Simulation summary

AlGaPAs (space group R3m) by r²SCAN+rVV10 -> calculated band gap 1.70 eV
RuC<sub>2</sub> (space group Pmmn, #59), (100) surface, slab thickness = 3.8 Å by DFT (r2SCAN) -> calculated band gap 0.00 eV
HfZrO4, (001) film, about 7 Å thick ({100} on the underlying tetragonal axes) by revTPSS -> calculated band gap 3.76 eV
Ta<sub>2</sub>VC<sub>3</sub> (space group I4/mmm, #139), (110) surface, slab thickness = 6.5 Å by DFT (PBE) -> calculated band gap 0.00 eV